First-principles data

With r2SCAN, we obtain for Nb4VC3 (space group P63/mmc) (on the lattice of Nb4AlC3) a magnetic moment of 0.33 μB/atom.

Calculations on B20 MnGe (+1.5% [001] uniaxial strain) with HSE12s yield a magnetic moment of 1.59 μB/atom. Experimentally, unstrained MnGe (B20, P213) has a saturation moment per atom of 0.95 μB (in a saturating field, 5 K, approximate; field-induced technical saturation above about 13 T, helimagnet, magnetization curves).

Calculations on Np2Pt2In (space group P4/mbm) with LDA (remark: not the ground state) yield a magnetic moment of 1.42 μB/atom.

With r2SCAN, we obtain for IrPt4Ni3 (space group I4/mmm) a magnetic moment of 0.47 μB/atom.

Calculations on MgVGaO4 (space group Imma) with r2SCAN yield a magnetic moment of 0.29 μB/atom.

Calculations on MgCoC4N4Se4 (space group I-4) with HSE06 yield a magnetic moment of 0.21 μB/atom.

With HSE06, we obtain for RhMn3Ag2 (space group Amm2) (remark: not the ground state) a magnetic moment of 2.32 μB/atom.

Calculations on InCrBF6 (space group P1) (parallel spins) with PBEsol yield a magnetic moment of 0.44 μB/atom.

Calculations on Pd3Ni13 (space group P-6m2) (5 GPa) with PBEsol yield a magnetic moment of 0.56 μB/atom.

Calculations on Ca3IrO6 (space group Fm-3m) with r2SCAN-L (remark: doubtful: the run may have ended in a false, metastable or unconverged electronic or spin state) yield a magnetic moment of 0.00 μB/atom.

With vdW-DF2, we obtain for PbMnWO6 (space group P312) (uudd state) a magnetic moment of 0.00 μB/atom.

Calculations on HfFeRhIn (space group F-43m) (constrained to the HfFeRhAl lattice) with HSE06 yield a magnetic moment of 0.00 μB/atom.

With vdW-DF-C09, we obtain for Sr2FeIr4Ge3 (space group P-4m2) (+1.5% uniaxial strain along [110]) a magnetic moment of 0.31 μB/atom.

With PBEsol, we obtain for K3CeAs2S8 (space group P21/c) a magnetic moment of 0.07 μB/atom.

With TM, we obtain for MoNb5Co4Ni2 (space group Imm2) a magnetic moment of 0.26 μB/atom.

With HSE06, we obtain for CrCoPt6 (space group P4mm) (-1% biaxial strain in the (001) plane) a magnetic moment of 0.00 μB/atom.

With r2SCAN, we obtain for CrCo2Zn3 (space group Cmmm) a magnetic moment of 1.03 μB/atom.

With LDA, we obtain for Mg2In3MnS8 (space group R-3m) a magnetic moment of 0.16 μB/atom.

Calculations on PuGa2 (space group P6/mmm) with r2SCAN yield a magnetic moment of 1.89 μB/atom.

Calculations on TiFe3Al2 (space group P4/mmm) with PBEsol yield a magnetic moment of 0.22 μB/atom.

Calculations on FeZnPb2O6 (space group R3) (uniaxial [0001] strain of +3%, laterally clamped) with PBEsol yield a magnetic moment of 0.41 μB/atom.

With r2SCAN, we obtain for Ca4Hf3RuO12 (space group P4/mmm) a magnetic moment of 0.11 μB/atom.

With r2SCAN+rVV10, we obtain for NiNb2O6 (space group P42/mnm) a magnetic moment of 0.22 μB/atom.

With PBEsol, we obtain for LuV4Cu3O12 (space group Im-3) a magnetic moment of 0.03 μB/atom.

Calculations on Co2Ga2Se5 (space group P-3m1) with LDA yield a magnetic moment of 0.05 μB/atom.

With rMS-RPBEl, we obtain for Cr7Ga (space group I4/mmm) a magnetic moment of 0.00 μB/atom.

With r2SCAN, we obtain for MnBi2S4 (space group C2/m) (spin-polarized, FM) a magnetic moment of 0.71 μB/atom.

With WC, we obtain for MnCoGe (space group P63/mmc) a magnetic moment of 0.93 μB/atom. In experiments on it, the saturation moment per atom is 0.9 μB (Ni2In type).

Calculations on MnCuS2 (space group R-3m) (constrained to the MnPdS2 lattice) with MVS yield a magnetic moment of 0.79 μB/atom.

Calculations on CeFe2Zn3 (space group P6/mmm) with PBEsol+SOC (remark: doubtful) yield a magnetic moment of 0.00 μB/atom.

With PBE+U, we obtain for Ni3AgO4 (space group Fm-3m) a magnetic moment of 0.50 μB/atom.

Calculations on TaFe6Ga (space group P4/mmm) with SCAN+rVV10 yield a magnetic moment of 1.53 μB/atom.